Computed values

When Ba2MgIr4Si4 (Cmcm) is calculated with r2SCAN meta-GGA, the spectral reflectance R(λ) at 450 nm is 41 %, the spectral reflectance R(λ) at 550 nm is 43 %, the spectral reflectance R(λ) at 633 nm is 45 % and the spectral reflectance R(λ) at 650 nm is 46 %. We ran r2SCAN meta-GGA on SnCu8Mg3 (#160) and found that its zz component of the Sn electric-field-gradient tensor in its principal axis system is 0.84 ×10²¹ V/m² and its EFG asymmetry parameter η at the Sn site is 0.00. When Cu3MgY2 (#164) is calculated with r2SCAN meta-GGA, the ε″ (interband, 3 eV) is 7.6 and the ε″ (interband, 5 eV) is 6.6. When MnYC2 (#194) is calculated with r2SCAN meta-GGA, the formation energy per atom is -0.32 eV per atom. When Ir2Ca2Si (#15) is calculated with r2SCAN meta-GGA, the N(E_F) with SOC is 0.22 per eV per atom and the atomisation energy per atom including spin-orbit effects is 5.11 eV per atom. When Ba2YMn3O8 (P4/mmm) is calculated with r2SCAN+U, the shear modulus of elasticity is 81.9 GPa, the Young's modulus E is 206 GPa, the negative ratio of transverse to axial strain is 0.26, the D_calc is 6.10 g/cm3, the bulk modulus −V(∂P/∂V) is 139 GPa and the Ranganathan–Ostoja-Starzewski anisotropy index is 0.46. We ran r2SCAN+rVV10 on AgCsTeS3 (#14) and found that its ∂E_g/∂p is -48.5 meV/GPa, its calculated bandgap volume deformation potential α_V is 0.98 eV, its calculated slope of the minimum direct gap vs. ln(V/V_0) is 0.98 eV and its bulk modulus −V(∂P/∂V) is 20.2 GPa. We ran r2SCAN meta-GGA on Ni9Fe2Ti (#123) and found that its absorption cross section per particle volume (C_abs/V) for a small sphere immersed in water, 400 to 700 nm is 10 μm²/μm³ and its absorption cross section per particle volume (C_abs/V) for a small sphere immersed in water, 700 to 1350 nm is 2.5 μm²/μm³. When Be2Co3Ge (#164) is calculated with r2SCAN meta-GGA, the orbital-resolved DOS at E_F for Co 3d (eV⁻¹ per Co atom) is 0.41, the orbital-resolved DOS at E_F for Ge 4s (eV⁻¹ per Ge atom) is 0.009 and the orbital-resolved DOS at E_F for Ge 4p (eV⁻¹ per Ge atom) is 0.071. We ran r2SCAN meta-GGA on YInP2O8 (#119) and found that its conduction-band density-of-states effective mass is 0.54 mₑ, its effective DOS N_c (T = 300 K) is 1e+19 per cm³, its spacing of the two lowest CBs is 3.24 eV, its m_h* is 3.1 mₑ, its m*_DOS,h is 4.4 mₑ and its effective density of states in the valence band at 300 K is 2.3e+20 per cm³. We ran r2SCAN meta-GGA on NbFeRhPt (Pmmm) and found that its spectral reflectance R(λ) at 450 nm is 63 %, its spectral reflectance R(λ) at 550 nm is 65 %, its spectral reflectance R(λ) at 633 nm is 65 % and its spectral reflectance R(λ) at 650 nm is 64 %. We ran r2SCAN meta-GGA on Fe9NbTi2 (#166) and found that its mean Bader charge on titanium atoms is 1.31 e, its mean Bader charge on niobium atoms is 1.11 e and its mean Bader charge on iron atoms is -0.41 e. When C16H12N4O4Zn (C2/c) is calculated with HSE06 hybrid DFT, the calculated smallest direct gap is 4.09 eV and the calculated band gap with SOC is 4.04 eV. We ran r2SCAN+rVV10 on C2H4CdCl2N4 (P21/c) and found that its formation energy per atom is -0.45 eV per atom. When ZrRaN2 (#129) is calculated with r2SCAN shifted to the HSE06 gap, the RI at 589 nm (polarization ⊥ c) is 2.88 and the refractive index n in the crystallographic c direction at λ = 589 nm is 2.78. When NpPb2K3S6 (#12) is calculated with HSE06 hybrid DFT, the calculated energy band gap is 1.43 eV.